Calculations on neutral interstitial carbon (C(i)) in cubic rhenium trioxide (space group Pm-3m) (32-atom cell) with r2SCAN (remark: doubtful) yield a density of states within about 0.4 eV of the Fermi energy of 0.265 states/eV per atom. With PBEsol, we obtain for CuAu-type BiLi a density of states within about 0.4 eV of the Fermi energy of 0.329 states/eV per atom. With r2SCAN+rVV10, we obtain for hexagonal TaVC2 (space group P-6) a density of states within about 0.4 eV of the Fermi energy of 0.444 states/eV per atom. With PBE, we obtain for a carbon atom occupying an oxygen lattice site (CO) in tetragonal Os2CsO6 (space group I41/amd) (1 in 24) (remark: doubtful: the average over energy may be far from the value at the Fermi level itself, and can even change the other way) a density of states within about 0.4 eV of the Fermi energy of 0.540 states/eV per atom.